ordered In₀.₄Ga₀.₆As₀.₆Sb₀.₄ [Cm, No. 8], neutral point defect Sb_In (next to 1 As and 3 Sb), 30-atom host supercell, chemical potentials taken from the elemental phases
functional: GGA-PBEsol
E_form: 1.3 eV

cubic BAs [F-43m, No. 216], neutral point defect Vac_As, B-rich case, periodic cell with 54 atoms
functional: GGA-PBEsol
remark: doubtful: it includes the strain energy of another functional's geometry
E_form: 5.5 eV

Mg3Sb2 [P-3m1], neutral Sb vacancy, 45-atom cell, Sb-rich
functional: r2SCAN meta-GGA
remark: doubtful
E_form: 2.9 eV

Cd2AsI [R3m], neutral Cd vacancy (4-fold site), 28-atom cell, from the pure elements
functional: MACE-MPA-0 (machine-learned potential)
E_form: 0.6 eV

ordered AlP₀.₈As₀.₂ [R3m, No. 160], neutral point defect Vac_Al (site 3 of 5), 70-atom host supercell, chemical potentials taken from the elemental phases
functional: GGA-PBE
E_form: 5.0 eV

lead tin sulfide (PbSnS₂) [P-1, No. 2], neutral point defect Vac_S (next to 4 Pb and 2 Sn), 32-atom host supercell, chemical potentials taken from the elemental phases
functional: GGA-PBEsol
E_form: 2.0 eV

Ag3PO4 [P-43n], neutral P vacancy, 32-atom cell, from the pure elements
functional: SevenNet-l3i5 (machine-learned potential)
E_form: 11.5 eV

TiMoSeTe₃ [P3m1, No. 156], neutral point defect Vac_Se, 24-atom host supercell, chemical potentials taken from the elemental phases
functional: rev-vdW-DF2
E_form: 1.9 eV

ordered Si₀.₅Ge₀.₅ [P2₁, No. 4], neutral point defect Vac_Si (site 7 of 8), Ge-rich case, periodic cell with 32 atoms
functional: r2SCAN meta-GGA
remark: doubtful
E_form: 3.2 eV

CoPtSi2 [Pmn21], neutral H interstitial, 32-atom cell, from the pure elements
functional: r2SCAN meta-GGA
remark: doubtful: it includes the strain energy of another functional's geometry
E_form: 0.7 eV

TlGeI₃ [Cmcm, No. 63], neutral point defect Vac_I (site 2 of 2), 30-atom host supercell, chemical potentials taken from the elemental phases
functional: MACE-MPA-0 (machine-learned potential)
E_form: 1.5 eV

Ag6InSn [Pmm2], neutral In-on-Ag antisite (site 1 of 4), 32-atom cell, from the pure elements
functional: SevenNet-0 (machine-learned potential)
E_form: -0.3 eV

CaTiSiO5 [C2/c], neutral Ti-on-Si antisite, 32-atom cell, from the pure elements
functional: GGA-PBEsol
E_form: -0.1 eV

InAlBN3 [Cm], neutral Al-on-In antisite (site 2 of 2), 36-atom cell, from the pure elements
functional: PBEsol+D3(BJ)
remark: doubtful: it includes the strain energy of another functional's geometry
E_form: -2.8 eV

Zr₂Nb₃SiCN₃ [Cm, No. 8], neutral point defect Vac_Nb (6-fold site), 30-atom host supercell, chemical potentials taken from the elemental phases
functional: PET-OMat-S (machine-learned potential)
E_form: 1.9 eV

ordered Al₀.₇₅Ga₀.₂₅P [Cm, No. 8], neutral point defect Vac_P (site 2 of 4), 32-atom host supercell, chemical potentials taken from the elemental phases
functional: PBE+D3
remark: doubtful: it includes the strain energy of another functional's geometry
E_form: 3.7 eV

Hf2Au [I4/mmm], neutral Au vacancy, under -0.75% of biaxial strain in the (001) plane, 27-atom cell, Hf-rich
functional: GGA-PBE
remark: doubtful: it includes the strain energy of another functional's geometry
E_form: 0.8 eV

M'-type YTaO₄, neutral point defect Vac_Y, 24-atom host supercell, chemical potentials taken from the elemental phases
functional: MACE-MPA-0+D3(BJ) (machine-learned potential)
E_form: 13.2 eV

barium platinum silicide (BaPtSi₃) [I4mm, No. 107], neutral point defect Ptᵢ, 25-atom host supercell, chemical potentials taken from the elemental phases
functional: GGA-PBEsol
E_form: 1.1 eV

ordered W₀.₅Mo₀.₅Ru₃ [Amm2, No. 38], neutral point defect Vac_Ru (site 1 of 4), 32-atom supercell at -4.5% equibiaxial strain parallel to (11-20), pure elements as reservoirs
functional: PET-MAD-S 1.6 (machine-learned potential)
E_form: 2.0 eV

Cd2Zn3S5 [Cm], neutral Zn interstitial, 30-atom cell, from the pure elements
functional: MACE-MPA-0 (machine-learned potential)
E_form: 2.2 eV

GeSSe, neutral point defect Vac_Se in a sheet, supercell of 36 atoms at an in-plane biaxial strain of -1%, chemical potentials of the pure elements
functional: SevenNet-0 (machine-learned potential)
E_form: -0.1 eV

Cu₃TeS₃Cl [R3m, No. 160], neutral point defect Vac_Cu, 32-atom host supercell, chemical potentials taken from the elemental phases
functional: r2SCAN meta-GGA
E_form: 0.7 eV

Si₆Ge₅Sn [P1, No. 1], neutral point defect Vac_Si (site 4 of 6), 24-atom host supercell, chemical potentials taken from the elemental phases
functional: rSCAN
remark: doubtful: it includes the strain energy of another functional's geometry
E_form: 2.1 eV